Simulation summary

| Crystal | Space group | Case | Functional | Result |
|---|---|---|---|---|
| CeNi9Si2 | I4_1/amd | - | DFT (r2SCAN) | electronic density of states near the Fermi level (within about 0.4 eV) 1.101 states/eV per atom |
| TaW2S4Se2 | Cm | - | r2SCAN+D3(BJ) | electronic density of states near the Fermi level (within about 0.4 eV) 0.282 states/eV per atom |
| ScZrGa4 | Imm2 | substitutional tantalum impurity at the scandium site (Ta(Sc)), x_Ta = 12.5% | DFT (r2SCAN) | electronic density of states near the Fermi level (within about 0.4 eV) 0.339 states/eV per atom |
| Sr2Au4AgSn3 | P-4m2 | - | GAM | electronic density of states near the Fermi level (within about 0.4 eV) 0.403 states/eV per atom |
| RhGa4Al | I4/mcm | substitutional tin impurity at the aluminum site (Sn(Al)), 1 of 4 replaced | DFT (PBEsol) | electronic density of states near the Fermi level (within about 0.4 eV) 0.354 states/eV per atom |
| YAlSi | P31m | neutral vacant yttrium site (Va(Y)), periodic cell with 54 atoms | hybrid DFT (HSE06) | electronic density of states near the Fermi level (within about 0.4 eV) 0.340 states/eV per atom |
| Nb4MoGe3 | C2/c | neutral molybdenum-on-germanium antisite (Mo(Ge)) (next to 2 Ge and 8 Nb), periodic cell with 32 atoms | DFT (r2SCAN) | electronic density of states near the Fermi level (within about 0.4 eV) 0.541 states/eV per atom |
| YZrMo4 | F-43m | neutral Mo vacancy, 24-atom cell | DFT (LDA) | electronic density of states near the Fermi level (within about 0.4 eV) 1.033 states/eV per atom |
| Zr10IrSb5 | C2 | substitutional tantalum impurity at the zirconium site (Ta(Zr)) (site 4 of 6), 1 of 20 replaced | DFT (PBEsol) | electronic density of states near the Fermi level (within about 0.4 eV) 0.773 states/eV per atom |
| Mg3Y2Cu2 | Cmmm | - | WC | electronic density of states near the Fermi level (within about 0.4 eV) 0.697 states/eV per atom |
| Nb2CoRh | C2/m | - | hybrid DFT (HSE06) | electronic density of states near the Fermi level (within about 0.4 eV) 0.711 states/eV per atom |
| MnCo4Ge6 | I-42m | - | DFT (PBEsol) | electronic density of states near the Fermi level (within about 0.4 eV) 0.425 states/eV per atom; spin polarisation of the electronic states near the Fermi level -17.46 %; Voigt–Reuss–Hill shear modulus 75.24 GPa; E_VRH 193.3 GPa; stiffness matrix element C11 266.2 GPa; stiffness matrix element C12 79.89 GPa |
| rock-salt ScS | - | substitutional manganese impurity at the scandium site (Mn(Sc)), 1 of 16 replaced | DFT (r2SCAN) | electronic density of states near the Fermi level (within about 0.4 eV) 0.508 states/eV per atom; spin polarisation of the electronic states near the Fermi level -4.88 %; net spin magnetic moment per cell 4.524 μ_B; maximum atom-resolved spin moment 4.310 μ_B |
| ordered Ta0.375Nb0.625As0.375P0.625 | Cm | - | DFT (PBEsol) | electronic density of states near the Fermi level (within about 0.4 eV) 0.226 states/eV per atom |
| Si8C5Ge3 | Cm | - | BEEF-vdW | electronic density of states near the Fermi level (within about 0.4 eV) 0.118 states/eV per atom |
| Y2AgSn | P4/mmm | substitutional lithium impurity at the silver site (Li(Ag)), 1 of 8 replaced | DFT (PBEsol) | electronic density of states near the Fermi level (within about 0.4 eV) 0.785 states/eV per atom |